Simulation summary

Task: estimate the PBEsol result for antipolar Pbca-Hf0.5Zr0.5O2 with 6.25% of the host cations replaced by silicon (coherent with the (001) plane of the polar phase at 0% biaxial strain, in its own most stable orientation, one SQS supercell (Hf15Zr15Si2O64)) (remark: not checked against measurements; the monoclinic phase is strongly distorted).
Answer: energy relative to the monoclinic film 64.5 meV per formula unit

Q: What does HSE06 on r2SCAN+rVV10 geometries give for Si-substituted HfO2 with the tetragonal P42/nmc structure and an Si cation fraction of 6.25% (coherent with the (001) plane of the polar phase at +2% biaxial strain, in its own most stable orientation, one SQS supercell (Hf30Si2O64)) (remark: the same calculation in r2SCAN+rVV10 missed its lab check; the tetragonal cell is distorted, and is tetragonal only on average)?
A: The energy relative to the monoclinic film is 55.0 meV per formula unit.

Q: What does LDA give for tetragonal (P42/nmc) ZrO2 with Si on 6.25% of the cation sites (clamped to the polar phase's (111) plane at +2% biaxial strain, in its own lowest orientation, one quasi-random Zr30Si2O64 cell) (remark: the same calculation in r2SCAN+rVV10 missed its lab check; the tetragonal cell is distorted, and is tetragonal only on average)?
A: The energy relative to the monoclinic film is -48.4 meV per formula unit.

Q: What does r2SCAN+rVV10 give for P42/nmc tetragonal Hf0.5Zr0.5O2, Al on 6.25% of cation sites, compensating O vacancies on 1.56% of O sites (coherent with the (111) plane of the polar phase at +3% biaxial strain, in its own most stable orientation, one SQS supercell (Hf15Zr15Al2O63)) (remark: this method missed its lab check; the tetragonal cell is distorted, and is tetragonal only on average)?
A: The energy relative to the monoclinic film is 12.6 meV per formula unit.